Computed values

* theta-Al₂O₃, (001) slab, 16.4 Å film: SevenNet-0 (machine-learned potential) E_surf 1.32 J/m²; vs lab value: Al2O3 (phase not stated): mean surface energy 0.905 J/m² (face)
* hexagonal ordered Ta₀.₅Nb₀.₅C in P-6m2, (11-20) slab, 3.7 Å film: DFT-PBE mean nearest-neighbour distance 2.063 Å, slab thickness d between the centres of the outermost atoms 2.904 Å, shortest nearest-neighbor distance 2.008 Å
* Sr2TiRuO6 in P4/mmm: DFT (LDA) density of states within about 0.4 eV of the Fermi energy 0.343 states/eV per atom
* orthorhombic TiNiSi₂ in Pmn2₁, (100) slab, 5.7 Å film: DFT-PBEsol mean nearest-neighbour distance 2.397 Å, slab thickness d between the centres of the outermost atoms 4.080 Å, shortest nearest-neighbor distance 2.292 Å
* monoclinic InAlO₃ in Cm: DFT-PBEsol (remark: doubtful) hole eff. mass (directional harmonic avg.) 2.857 mₑ
* ZrTi2N3 in Immm, (010) surface, 4.4 Å film: DFT-PBE (remark: doubtful: it includes the strain energy of another functional's geometry) E_surf 1.23 J/m²
* trigonal Ga₆AsP₂Sb₃ in P31m, (10-10) slab, 12.5 Å film: DFT-PBE mean nearest-neighbour distance 2.462 Å, slab thickness d between the centres of the outermost atoms 11.47 Å, shortest nearest-neighbor distance 2.329 Å
* rhombohedral ordered PbS₀.₅Se₀.₅ in R-3m, (11-20) slab, 4.3 Å film: DFT-PBE conduction band minimum below the vacuum level 3.16 eV